First-principles data

Calculations on a Ga atom (bonded to 5 O; 3.49 Å from the defect) at interstitial H (charge -1; as a hydroxyl; nearest metals Zn at 2.2 Å, Zn at 2.3 Å, Ga at 2.4 Å, In at 2.7 Å and In at 3.0 Å) in a-InGaZnO4 with r²SCAN (remark: not checked against measurements; a learned potential made the glass; it may ionize in a larger cell; metals trap two of the electrons, and in HSE06 such forms are almost never as stable as charge +1; includes a lasting rearrangement of the glass; without the cell's charged background, about 0.2 eV higher per unit of positive charge; with the core hole its sign may differ) yield a Ga 1s XPS binding energy shift (initial-state approximation) referenced to the mean of all Ga sites in the defect-free film of -0.08 eV and a ΔEB(Ga 1s, initial state) with respect to the same site in the defect-free cell of -0.12 eV.